| Crystal | System | Theory | Remark | Result |
|---|---|---|---|---|
| Rh(CH₃C(O)CHC(CH₂)O)(CO)₂/Rh(211) | - | optB88-vdW//rev-vdW-DF2 | the same calculation in rev-vdW-DF2 missed its lab check | E_f (vs. Rh(s), CH₄(g), H₂O(g), H₂(g)) 5.62 eV |
| MoF on F/Mo(321) at an F precoverage of 5.4 atoms/nm² | slab cell with a surface area of 1.11 nm² | RPBE//rev-vdW-DF2 | the same calculation in rev-vdW-DF2 missed its lab check on clean surfaces; the layer rearranges into a higher form than its reference, and a lower one may exist | formation energy, ΔE_form, using solid Mo, HF gas and H₂ gas as references -0.23 eV; adsorption energy difference from the bare surface (positive if weaker) 0.84 eV |
| CHC(O)O adsorbed on the Ru(10-15) surface | - | rev-vdW-DF2 | this method missed its lab check | E_f [CH₄(g)/H₂O(g)/H₂(g) reference] 1.73 eV |
| interstitial O in a-InGaZnO₄ cooled at a rate of 270 K ps⁻¹ | at a site where it rests at charge 0 as a peroxide ion, with O bonded to Zn at 2.00 Å, In at 2.07 Å, Ga at 2.30 Å, and O bonded to Ga at 1.95 Å, In at 2.31 Å, In at 2.56 Å, Fermi level at the conduction band minimum, against ½O2 | HSE06 | a learned potential made the glass; not checked against measurements, and a related check on crystals missed; one site in one model | formation energy of the defect in the 0 charge state 1.14 eV |
| SiCl₃–TiSi₂(131) adsorption system (Strukturbericht C54 substrate, Si/Ti termination, Miller indices in the a < b < c setting) | - | RPBE//rev-vdW-DF2 | the same calculation in rev-vdW-DF2 missed its lab check; some starts fell apart, so it may be short-lived | E_f [HCl(g)/SiH₄(g)/H₂(g) reference] -3.12 eV |
| CH₃C(CH₂)N adsorbate on NiSi₂(111), Si-terminated | - | rev-vdW-DF2 | this method missed its lab check | E_f [CH₄(g)/NH₃(g)/H₂(g) reference] 2.53 eV |
| Ti(N(CH3)2)3 adsorbed on Si-terminated TiSi(210) (axes b < c < a) | - | optB88-vdW//rev-vdW-DF2 | the same calculation in rev-vdW-DF2 missed its lab check | E_f (vs. Ti(s), CH₄(g), NH₃(g), H₂(g)) 1.62 eV |
| adsorbed CHNH₂ on Hf/N-terminated HfN(100) | - | r2SCAN+rVV10//rev-vdW-DF2 | the same calculation in rev-vdW-DF2 missed its lab check | E_f [CH₄(g)/NH₃(g)/H₂(g) reference] 1.48 eV |
| interstitial F in amorphous In-Ga-Zn oxide (In:Ga:Zn = 4:2:3) | at a site where it rests at charge -1 as a fluoride ion, with F bonded to In at 2.25 Å, In at 2.28 Å, Zn at 2.29 Å, Fermi level at the conduction band minimum, against ½F2 | HISS | a learned potential made the glass; not checked against measurements; one site in one model | formation energy of the defect in the -1 charge state -3.51 eV |
| Ni(CH2CHCH2)Cp adsorbed on Ni/Si-terminated NiSi(111) | - | optB88-vdW//rev-vdW-DF2 | the same calculation in rev-vdW-DF2 missed its lab check | formation energy (against Ni(CH2CHCH2)Cp(g)) -2.04 eV; formation energy, ΔE_form, using solid Ni, CH₄ gas and H₂ gas as references 7.76 eV |
| interstitial C near the interface of SiO2 on 4H-SiC(11-20) | 0.9 Å into the amorphous SiO2 from interface 1, bonded to 1 C + 2 Si at charge +2, bonded to 1 C + 2 Si at charge -2, Fermi level at the VBM of 4H-SiC, against graphite | r2SCAN | one site in one model; not checked against measurements | formation energy, charge state +1 3.57 eV |
| an O vacancy holding one H in amorphous Ga-Zn oxide (Ga:Zn = 1:1) | mean over 9 sites with 2 Ga + 1 Zn around the site, Fermi level at the conduction band minimum, against ½O2 and ½H2 | HSE06 | a learned potential made the glass; not checked against measurements | formation energy of the defect in the +1 charge state 4.04 eV |
| Mo(N(CH3)2)2N adsorbed on Mo/N-terminated β-Mo2N(001) | - | optB88-vdW//rev-vdW-DF2 | the same calculation in rev-vdW-DF2 missed its lab check | E_f (vs. Mo(s), CH₄(g), NH₃(g), H₂(g)) 1.16 eV |
| CH3N(CH2)CHC(CH2)O adsorbed on Cu(111) | - | optB88-vdW//rev-vdW-DF2 | the same calculation in rev-vdW-DF2 missed its lab check | formation energy ΔEf with respect to gaseous CH₄, H₂O, NH₃ and H₂ 6.08 eV |
| interstitial O₂ molecule in a-InGaZnO of composition In:Ga:Zn = 2:3:1 | next to a void, where at charge 0 it settles as triplet-state O₂, both O atoms lacking metal bonds, Fermi level at the bottom of the conduction band, O₂ gas as the reference state | HISS | a learned potential made the glass; not checked against measurements, and a related check on crystals missed; without dispersion; one site in one model; includes a lasting rearrangement of the glass | formation energy of the defect in the -2 charge state -1.38 eV |
| Si(CH₃)₂ adsorbed on the Ir(111) surface | - | optB88-vdW//rev-vdW-DF2 | the same calculation in rev-vdW-DF2 missed its lab check | E_f [CH₄(g)/SiH₄(g)/H₂(g) reference] -1.42 eV |
| CH3C adsorbed on Ru/Si-terminated CsCl-type RuSi(110) | - | rev-vdW-DF2 | this method missed its lab check | formation energy relative to CH₄(g) and H₂(g) 1.90 eV |
| CH₃NCNCH₂ adsorbate on CoSi₂(111), Si-terminated | - | rev-vdW-DF2 | this method missed its lab check | E_f [CH₄(g)/NH₃(g)/H₂(g) reference] 4.07 eV |
| H_O in a-InGaO (In:Ga = 1:2) | local environment 2 In + 1 Ga, mean of 4 sites, EF at the CB minimum, energy references ½O₂ and ½H₂ | HSE06 | a learned potential made the glass; not checked against measurements; some of its traps are shallow in r2SCAN, and may ionise in a larger cell | formation energy of the defect in the -1 charge state 4.06 eV |
| interstitial O₂ molecule in a-InGaO with In:Ga = 3:1 | at a site beside a void where it rests at charge 0 as a triplet O2 molecule, with O bonded to In at 2.64 Å, and O bonded to In at 2.51 Å, In at 2.51 Å, Fermi level at the conduction band minimum, against O2 gas | r2SCAN | a learned potential made the glass; not checked against measurements, and a related check on crystals missed; without dispersion; one site in one model; includes a lasting rearrangement of the glass | formation energy of the defect in the -1 charge state 0.23 eV; formation energy of the defect in the -2 charge state 0.00 eV |